Simulation summary

Q: What does hybrid DFT (HSE06) give for Cs1 Cu3 S4 Ti1 (#21)?
A: The computed energy gap is 2.4 eV.

Q: What does DFT-PBE give for Ni1 P1 V1 (#62)?
A: The computed energy gap is 0.0 eV.